CuAu-I ordered In₀.₅Ga₀.₅As in P-4m2, Nb_Ga center, ordered alloy, ground-state structure in each charge state; HSE06 (remark: not checked against measurements); lowest eigenvalue of the elastic dipole tensor in charge state +1, with the Fermi level at the VBM (positive for lattice expansion): 0.4 eV; intermediate principal value of the force dipole tensor (elastic dipole, positive for dilation of the crystal) in the +1 charge state, EF at the valence band top: 4.5 eV; highest elastic dipole principal value for the defect with charge +1, Fermi level at the top of the valence band (expansion positive): 4.5 eV
amorphous In-Ga oxide (In:Ga = 1:2), O atom (bonded to 1 In and 2 Ga; 3.51 Å from the defect) at interstitial H (charge -1; as a hydroxyl; nearest metals Ga at 2.4 Å, Ga at 2.5 Å, Ga at 2.7 Å, Ga at 2.8 Å and In at 3.2 Å); r2SCAN (remark: such values missed their lab check; a learned potential made the glass; it may ionize in a larger cell; metals trap two of the electrons, and in HSE06 such forms are almost never as stable as charge +1); ¹⁷O C_Q: 5.75 MHz; asymmetry ηQ of the quadrupole coupling tensor: 0.23
Ge(111):H, reaction Ge2H6(g) + H* → GeH3* + GeH4(g) (exchange with a surface group; the molecule's Ge atom gives one of its own H atoms to the leaving group, and takes the surface's) at a surface Ge atom, surface supercell of 1.25 nm²; transition-state theory on r²SCAN+rVV10 (remark: not checked against measurements); log rate (base 10, s⁻¹ per free site) with the gas at 1 Torr as the initial state, at 300 °C: -8.4; log rate (base 10, s⁻¹ per free site) with the gas at 1 Torr as the initial state, at 400 °C: -6.7; log rate (base 10, s⁻¹ per free site) with the gas at 1 Torr as the initial state, at 500 °C: -5.4; log₁₀ of the first-order rate constant for reaction from the adsorbed state, in s⁻¹, at 300 °C: 0.5; log₁₀ of the first-order rate constant for reaction from the adsorbed state, in s⁻¹, at 400 °C: 2.4
Si(OH)₃-CH₂F cluster (modelling a low-k film, as deposited or after a plasma) undergoing Si-C bond cleavage by HF in water, 3 additional explicit H₂O, etchant at 1 mol L⁻¹, associative reaction path; B3LYP-D4/C-PCM (remark: this method missed its lab check); ΔG at 25 °C from the lower to the upper of the two points defining the ωB97M-V barrier: 166.8 kJ mol⁻¹
Zn(C₂H₅)₂/W(110) adsorption system; r²SCAN+rVV10//rev-vdW-DF2 (remark: the same calculation in rev-vdW-DF2 missed its lab check; some starts fell apart, so it may be short-lived); ΔE_ads (negative for stable adsorption): -2.24 eV; formation energy (reference species: Zn(s), CH₄(g), H₂(g)): 1.98 eV
AlN (aluminum nitride), Zr_Al-Mg_Al associate, charge -1, spin 1/2, about Cs symmetry, nucleus: Al with 4 N at 1.87 to 1.88 Å, 2.96 Å from the atom with the most spin, mean of 2 alike; r²SCAN on HSE06 geometries (remark: the isotropic part lacks core polarization); isotropic component of the aluminum-27 hyperfine interaction: 16.4 MHz; ²⁷Al anisotropic hyperfine constant b (A∥ = a + 2b): 0.55 MHz
bare Mo(110), Al atom (in C2H6Al; bonded to 2 C, and to 3 Mo of the surface) of the adsorbed product of the step AlHMe2 → AlMe2* + H*, coverage 0.89 per nm²; RPBE ΔSCF on r²SCAN+rVV10 geometries (remark: not checked against measurements; the product may have lower forms); core-level Al 2p3/2 binding-energy shift (relative to Al bonded to H and 2 C in gaseous AlHMe2, after adding the adsorbate-free surface's work function): -3.00 eV
a free-standing (101) film of 8 cation layers cut from polar orthorhombic (Pca21) Hf0.5Zr0.5O2, polar axis c, Hf and Zr in alternate planes, at -3% biaxial strain, with 1 × (OH⁻ added on the positive face and H⁺ added on the negative face) per 35 Å² cell; r²SCAN on r²SCAN+rVV10 geometries (remark: not checked against measurements; the bare film is only metastable); reaction energy relative to the bare film per pair of charges added to the surfaces, with uptake of H₂O (negative if favorable): -3.694 eV
monoclinic hafnium oxide, Sn_Hf-Ba_Hf associate, charge -1, spin 1/2, about C1 symmetry, nucleus: O with 3 Hf at 2.05 to 2.11 Å, 2.61 Å from the atom with the most spin; PBEsol on HSE06 geometries; ¹⁷O isotropic hyperfine coupling constant: -6.61 MHz; anisotropic part b of the ¹⁷O hyperfine interaction (A∥ = a_iso + 2b): -6.21 MHz; nuclear quadrupole coupling constant of ¹⁷O: -0.46 MHz; ∫(ρ↑ − ρ↓) dV over the atom's Voronoi cell: 0.038 electrons
surface reaction Ta(N(CH₃)₂)5(NH₃)* → Ta(N(CH₃)₂)4(NH₃)* + N(CH₃)₂* on ε-TaN(10-11) with N termination; r²SCAN+rVV10//rev-vdW-DF2 (remark: this method puts whole depositions too far uphill); energy of reaction with all species adsorbed separately: -3.17 eV
GaP (gallium phosphide), Hᵢ-V_Ga associate, charge 0, spin 1, about C3v symmetry, nucleus: P with 1 H at 1.41 Å and 3 Ga at 2.36 Å, 3.94 Å from the atom with the most spin; DD-PBE0 on HSE06 geometries (remark: the isotropic part lacks core polarization); isotropic hfcc a(³¹P): -9.08 MHz; ³¹P dipolar HFC A_dip (A∥ = A_iso + 2A_dip): -1.05 MHz
low-cristobalite SiO₂(101) carrying 4.9 single silanol (≡Si–OH) sites per nm², etch step (*O)ZrF3 + H2O(g) → *OH + ZrF3(OH)(g) (H2O breaking the last Zr-O back bond; once the site has reacted with 2 HF; Zr in place of the reacting Si atom; the site also has a dative bond to *OH), in-plane cell area of 1.63 nm²; rev-vdW-DF2//r²SCAN+rVV10 (remark: not checked against measurements); E_ads of the reactant (negative if bound): -0.88 eV; overall reaction energy (isolated reactants to isolated products): 1.19 eV; energy of the separated products relative to the separated reactants for the best site found: 1.08 eV; reaction energy before product desorption (relative to isolated reactants): -0.31 eV; desorption energy of the gas-phase product: 1.50 eV